{"formula": "reaction Zn(hfac)* → Zn* + hfac* on Rh(111)", "case": "hfac: hexafluoroacetylacetonate", "xc": "harmonic transition-state theory on RPBE//rev-vdW-DF2", "log10 of the forward rate coefficient in s⁻¹ at 200 °C": 10.8, "log10 of the forward rate coefficient in s⁻¹ at 300 °C": 11.2, "log10 of the forward rate coefficient in s⁻¹ at 400 °C": 11.4, "log10 of the reverse reaction rate per site in s⁻¹ at unit coverages and 300 °C": 11.0}
{"formula": "reaction cyclo[C(CH(CH3)2)CHCHC(CH3)(O)CHCH]* → cymene* + O* on Ru(10-11)", "case": "cymene: p-cymene", "xc": "harmonic transition-state theory on rev-vdW-DF2", "remark": "this method missed its lab check on barriers", "log10 of the forward rate coefficient in s⁻¹ at 200 °C": 9.0, "log10 of the forward rate coefficient in s⁻¹ at 300 °C": 9.8, "log10 of the forward rate coefficient in s⁻¹ at 400 °C": 10.3, "log10 of the reverse reaction rate per site in s⁻¹ at unit coverages and 300 °C": -1.2}
{"formula": "the reaction BH2OC(CH3)(CHC(CH3)(O))* → BHOC(CH3)(CHC(CH3)(O))* + H* on Mo(321)", "xc": "harmonic transition-state theory on RPBE//rev-vdW-DF2", "log10 of the forward rate coefficient in s⁻¹ at 200 °C": 10.0, "log10 of the forward rate coefficient in s⁻¹ at 300 °C": 10.6, "log10 of the forward rate coefficient in s⁻¹ at 400 °C": 11.0, "log10 of the reverse reaction rate per site in s⁻¹ at unit coverages and 300 °C": 4.0, "log10 of the reactive sticking coefficient at 300 °C": 0.0}
{"formula": "H–O bond cleavage in adsorbed OH, leaving H* and O*, on CoAl(110) with mixed Al/Co termination", "xc": "harmonic transition-state theory on r2SCAN+rVV10//rev-vdW-DF2", "remark": "the same calculation in rev-vdW-DF2 missed its lab check on barriers; the slab's lower magnetic state isn't used", "log10 of the forward rate coefficient in s⁻¹ at 200 °C": 4.2, "log10 of the forward rate coefficient in s⁻¹ at 300 °C": 5.8, "log10 of the forward rate coefficient in s⁻¹ at 400 °C": 6.9, "log10 of the reverse reaction rate per site in s⁻¹ at unit coverages and 300 °C": -0.5}
{"formula": "reaction Cu(iPr-amd)* → Cu(CH3CH(CH2)NC(CH3)NCH(CH3)CH3)* + H* on Al-terminated θ-CuAl2(001) precovered with 6.6 CH3 per nm²", "case": "1.83 nm² cell, iPr-amd: N,N'-diisopropylacetamidinate", "xc": "harmonic transition-state theory on rev-vdW-DF2", "remark": "this method missed its lab check on clean surfaces' barriers; the surface itself rearranges; the layer rearranges into a higher form than its reference, and a lower one may exist; may be too fast, as any rise to the separated fragments isn't counted", "log10 of the forward rate coefficient in s⁻¹ at 200 °C": -4.7, "log10 of the forward rate coefficient in s⁻¹ at 300 °C": -1.7, "log10 of the forward rate coefficient in s⁻¹ at 400 °C": 0.4, "log10 of the reactive uptake coefficient at 300 °C, excluding site blocking by the layer": 0.0}
{"formula": "reaction Cu(cod)* + O* → Cu* + cyclo[CH(O)CH2CH2CHCHCH2CH2CH]* on Cu(111)", "case": "cod: 1,5-cyclooctadiene", "xc": "harmonic transition-state theory on r2SCAN+rVV10//rev-vdW-DF2", "remark": "the same calculation in rev-vdW-DF2 missed its lab check on barriers; the saddle is only one stage's, and another may be higher; the barrier may be too low, as DFT didn't follow the whole path; DFT didn't follow the whole path", "log10 of the forward rate coefficient in s⁻¹ per surface site at 200 °C, for unit coverages of the reactants": -2.2, "log10 of the forward rate coefficient in s⁻¹ per surface site at 300 °C, for unit coverages of the reactants": 0.2, "log10 of the forward rate coefficient in s⁻¹ per surface site at 400 °C, for unit coverages of the reactants": 1.9, "log10 of the reverse reaction rate per site in s⁻¹ at unit coverages and 300 °C": 9.9}
{"formula": "conversion of cyclo[CH(SiI2)CHCHCHCH]* to cyclo[CH(SiI)CHCHCHCH]* + I* over PtSi(011) (Si-terminated, axes chosen so that b < a < c)", "xc": "harmonic transition-state theory on RPBE//rev-vdW-DF2", "log10 of the forward rate coefficient in s⁻¹ at 200 °C": 9.2, "log10 of the forward rate coefficient in s⁻¹ at 300 °C": 9.8, "log10 of the forward rate coefficient in s⁻¹ at 400 °C": 10.2, "log10 of the reverse reaction rate per site in s⁻¹ at unit coverages and 300 °C": 4.1}
{"formula": "the reaction SiI3OH* → SiI3* + OH* on Si-terminated tetragonal MoSi2(112)", "xc": "harmonic transition-state theory on rev-vdW-DF2", "remark": "this method missed its lab check on barriers; only an estimate, as no saddle converged; further bonds break past the saddle", "log10 of the forward rate coefficient in s⁻¹ at 200 °C": 12.2, "log10 of the forward rate coefficient in s⁻¹ at 300 °C": 12.3, "log10 of the forward rate coefficient in s⁻¹ at 400 °C": 12.5, "log10 of the reverse reaction rate per site in s⁻¹ at unit coverages and 300 °C": 0.9, "log10 of the reactive sticking coefficient at 300 °C": 0.0}
{"formula": "SiF3CH3(ads) → CH3(ads) + SiF3(ads) on δ-Ni2Si(100) with Ni termination, axes b < a < c", "xc": "harmonic transition-state theory on r2SCAN+rVV10//rev-vdW-DF2", "remark": "the same calculation in rev-vdW-DF2 missed its lab check on barriers", "log10 of the forward rate coefficient in s⁻¹ at 200 °C": 4.7, "log10 of the forward rate coefficient in s⁻¹ at 300 °C": 5.8, "log10 of the forward rate coefficient in s⁻¹ at 400 °C": 6.7, "log10 of the reverse reaction rate per site in s⁻¹ at unit coverages and 300 °C": 4.4, "log10 of the reactive sticking coefficient at 300 °C": -4.9}
{"formula": "dissociation of adsorbed CH2CH into adsorbed C2H2 and H on Ni/Si-terminated NiSi(010) (b < a < c setting)", "xc": "harmonic transition-state theory on RPBE//rev-vdW-DF2", "log10 of the forward rate coefficient in s⁻¹ at 200 °C": 5.9, "log10 of the forward rate coefficient in s⁻¹ at 300 °C": 7.1, "log10 of the forward rate coefficient in s⁻¹ at 400 °C": 8.0, "log10 of the reverse reaction rate per site in s⁻¹ at unit coverages and 300 °C": 6.2}
{"formula": "the reaction Ni(CH2CHCH2)(Cp)* → Ni(CH2CHCH2)* + (Cp)* on Al/Ni-terminated NiAl(110)", "xc": "harmonic transition-state theory on RPBE//rev-vdW-DF2", "remark": "the saddle is mainly another motion than the bond's breaking; the reactant is unbound in this method, so this means little", "log10 of the forward rate coefficient in s⁻¹ at 200 °C": -5.2, "log10 of the forward rate coefficient in s⁻¹ at 300 °C": -2.1, "log10 of the forward rate coefficient in s⁻¹ at 400 °C": 0.0}
{"formula": "the reaction CH2OH* → CHOH* + H* on N-terminated ε-TaN(10-11)", "xc": "harmonic transition-state theory on RPBE//rev-vdW-DF2", "log10 of the forward rate coefficient in s⁻¹ at 200 °C": 5.1, "log10 of the forward rate coefficient in s⁻¹ at 300 °C": 6.5, "log10 of the forward rate coefficient in s⁻¹ at 400 °C": 7.4, "log10 of the reverse reaction rate per site in s⁻¹ at unit coverages and 300 °C": 1.0}
{"formula": "CH3CH(CH3)C(CH3)CH3* dissociation to CH3C(CH3)C(CH3)CH3* + H* over the Ru/Si-terminated CsCl-type RuSi(110) slab", "xc": "harmonic transition-state theory on optB88-vdW//rev-vdW-DF2", "remark": "the same calculation in rev-vdW-DF2 missed its lab check on barriers", "log10 of the forward rate coefficient in s⁻¹ at 200 °C": 11.2, "log10 of the forward rate coefficient in s⁻¹ at 300 °C": 11.8, "log10 of the forward rate coefficient in s⁻¹ at 400 °C": 12.2, "log10 of the reverse reaction rate per site in s⁻¹ at unit coverages and 300 °C": 12.2}
{"formula": "dissociation of adsorbed CoH(PF3)2 into Co(PF3)2* and H* on Si-terminated CoSi2(111)", "xc": "harmonic transition-state theory on r2SCAN+rVV10//rev-vdW-DF2", "remark": "the same calculation in rev-vdW-DF2 missed its lab check on barriers", "log10 of the forward rate coefficient in s⁻¹ at 200 °C": 12.1, "log10 of the forward rate coefficient in s⁻¹ at 300 °C": 12.3, "log10 of the forward rate coefficient in s⁻¹ at 400 °C": 12.4, "log10 of the reverse reaction rate per site in s⁻¹ at unit coverages and 300 °C": 9.4}
{"formula": "CHCHCHC* dissociation into CHCHC* and CH* on Ir(111)", "xc": "harmonic transition-state theory on r2SCAN+rVV10//rev-vdW-DF2", "remark": "the same calculation in rev-vdW-DF2 missed its lab check on barriers", "log10 of the forward rate coefficient in s⁻¹ at 200 °C": 4.0, "log10 of the forward rate coefficient in s⁻¹ at 300 °C": 5.7, "log10 of the forward rate coefficient in s⁻¹ at 400 °C": 6.8, "log10 of the reverse reaction rate per site in s⁻¹ at unit coverages and 300 °C": 2.2}
{"formula": "the reaction Ti(N(CH3)2)(NH3)* → Ti(N(CH3)2)* + NH3* on N/Ti-terminated TiN(100)", "xc": "harmonic transition-state theory on optB88-vdW//rev-vdW-DF2", "remark": "the same calculation in rev-vdW-DF2 missed its lab check on barriers", "log10 of the forward rate coefficient in s⁻¹ at 200 °C": 3.0, "log10 of the forward rate coefficient in s⁻¹ at 300 °C": 4.8, "log10 of the forward rate coefficient in s⁻¹ at 400 °C": 6.0, "log10 of the reverse reaction rate per site in s⁻¹ at unit coverages and 300 °C": 8.2}
{"formula": "the reaction C6H6* → cyclo[CCHCHCHCHCH]* + H* on Si-terminated C54-TiSi2(111) precovered with 18.4 Si per nm²", "case": "1.36 nm² cell", "xc": "harmonic transition-state theory on optB88-vdW//rev-vdW-DF2", "remark": "the same calculation in rev-vdW-DF2 missed its lab check on clean surfaces' barriers; the surface itself rearranges; the layer rearranges into a lower form than its reference; an adsorbed state may be short-lived; the layer is metastable; only an estimate, as no saddle converged", "log10 of the forward rate coefficient in s⁻¹ at 200 °C": 9.2, "log10 of the forward rate coefficient in s⁻¹ at 300 °C": 10.1, "log10 of the forward rate coefficient in s⁻¹ at 400 °C": 10.8, "log10 of the reverse reaction rate per site in s⁻¹ at unit coverages and 300 °C": -8.2}
{"formula": "elementary step RhCl3* → RhCl2* + Cl* at the Al/Rh-terminated (110) surface of RhAl", "xc": "harmonic transition-state theory on rev-vdW-DF2", "remark": "this method missed its lab check on barriers; it probably has a faster way to split", "log10 of the forward rate coefficient in s⁻¹ at 200 °C": 11.8, "log10 of the forward rate coefficient in s⁻¹ at 300 °C": 11.9, "log10 of the forward rate coefficient in s⁻¹ at 400 °C": 12.0, "log10 of the reverse reaction rate per site in s⁻¹ at unit coverages and 300 °C": 4.2, "log10 of the reactive sticking coefficient at 300 °C": 0.0}
{"formula": "reaction Sc(Cp)* + H* → Sc* + CpH* on Sc/Si-terminated ScSi(010) (axes c < a < b)", "xc": "harmonic transition-state theory on r2SCAN+rVV10//rev-vdW-DF2", "remark": "the same calculation in rev-vdW-DF2 missed its lab check on barriers; the program warned about an electronic state; the saddle is only one stage's, and another may be higher; DFT didn't follow the whole path", "log10 of the forward rate coefficient in s⁻¹ per surface site at 200 °C, for unit coverages of the reactants": -12.4, "log10 of the forward rate coefficient in s⁻¹ per surface site at 300 °C, for unit coverages of the reactants": -8.0, "log10 of the forward rate coefficient in s⁻¹ per surface site at 400 °C, for unit coverages of the reactants": -4.9, "log10 of the reverse reaction rate per site in s⁻¹ at unit coverages and 300 °C": 10.5}